First-principles data

With r²SCAN, we obtain for the (310) surface of Ti<sub>2</sub>Al in I4/mcm a work function of 3.78 eV.
With r²SCAN, we obtain for the (011) surface of TiP<sub>2</sub> (titanium diphosphide) in Pnma a work function of 4.93 eV.
With r2SCAN+rVV10, we obtain for the (210) surface of Nb<sub>3</sub>W in Fm-3m a work function of 4.08 eV.
With GGA-PBEsol, we obtain for the (103) surface of Nb14S5 in Pnma a work function of 3.88 eV.
Calculations on the (112) surface of FePd<sub>7</sub> in I4/mmm with r²SCAN yield a work function of 4.78 eV.
Calculations on the (121) surface of BaPd<sub>5</sub>Si<sub>2</sub> in Immm with r²SCAN yield a work function of 3.80 eV.
Calculations on the (110) surface of gamma-Nb<sub>4</sub>N<sub>3</sub> in I4/mmm with DFT-LDA yield a work function of 3.61 eV.
Calculations on the (01-15) surface of ZrTi2N2 in R-3m with r²SCAN yield a work function of 3.24 eV.
With r²SCAN, we obtain for the (10-10) surface of Ir2B3 in P63/mmc a work function of 5.25 eV.
Calculations on the (20-21) surface of Hf<sub>2</sub>Zr<sub>6</sub>N in P-3m1 with r²SCAN yield a work function of 3.76 eV.
With r²SCAN, we obtain for the (0001) surface of LaScPt<sub>2</sub>Ge<sub>2</sub> in P-3m1 a work function of 1.68 eV.
With r²SCAN, we obtain for the (112) surface of CaPtZn in Pnma a work function of 3.48 eV.
With r2SCAN+rVV10, we obtain for the (11-20) surface of corundum-type titanium(III) oxide in R-3c a work function of 3.84 eV. Experimentally, Ti2O3 (R-3c) has a work function of 3.9 eV (single crystal, (10-12) face, UHV cleaved).
Calculations on the (110) surface of BaCuSn<sub>2</sub> in Cmcm with r²SCAN yield a work function of 2.73 eV.
With r²SCAN, we obtain for the (11-1) surface of Rh<sub>4</sub>Ga<sub>13</sub> in C2/m a work function of 4.29 eV.
With r²SCAN, we obtain for the (010) surface of Ti<sub>3</sub>CO<sub>2</sub> in Fddd a work function of 2.50 eV.
Calculations on the (010) surface of Hf<sub>4</sub>NiGe<sub>4</sub> in Pnma (spin polarization neglected) with GGA-PBEsol yield a work function of 4.61 eV.
With r²SCAN, we obtain for the (211) surface of Ni3Ga7 in Im-3m (no spin) a work function of 4.38 eV.
With r²SCAN, we obtain for the (100) surface of Pt<sub>2</sub>Al in Pmma a work function of 5.03 eV.
With r²SCAN, we obtain for the (103) surface of T′-lanthanum cuprate in I4/mmm a work function of 4.87 eV.
Calculations on the (11-20) surface of La<sub>5</sub>Sb<sub>3</sub> in P6<sub>3</sub>/mcm with r²SCAN yield a work function of 2.79 eV.
Calculations on the (20-25) surface of Mg<sub>2</sub>IrCu<sub>3</sub> in R-3m with r²SCAN yield a work function of 3.93 eV.
Calculations on the (103) surface of SrPt2InGe in P4/nmm with r²SCAN yield a work function of 3.73 eV.
With r²SCAN, we obtain for the (101) surface of α-molybdenum disilicide in I4/mmm a work function of 5.07 eV. When MoSi2 (I4/mmm) is measured, the work function is 4.73 eV.
Calculations on the (010) surface of NpTe<sub>3</sub> in Cmcm with r2SCAN+rVV10 yield a work function of 5.04 eV.
With r²SCAN, we obtain for the (021) surface of K<sub>3</sub>Au<sub>4</sub> in Cmcm a work function of 2.18 eV.
With r²SCAN, we obtain for the (103) surface of Gd<sub>2</sub>Hg in I4/mmm a work function of 3.37 eV.
With r²SCAN, we obtain for the (112) surface of Pd5TlAs in P4/mmm a work function of 4.67 eV.
Calculations on the (210) surface of CaMgTl in Pnma with r2SCAN+rVV10 yield a work function of 3.52 eV.
With r²SCAN, we obtain for the (132) surface of Mg<sub>2</sub>HfIr<sub>3</sub> in Cmmm a work function of 4.44 eV.
With r²SCAN, we obtain for the (40-41) surface of W<sub>6</sub>Mo in R-3 a work function of 4.29 eV.
Calculations on the (11-22) surface of hexagonal Laves phase zirconium dialuminide with r²SCAN yield a work function of 4.05 eV.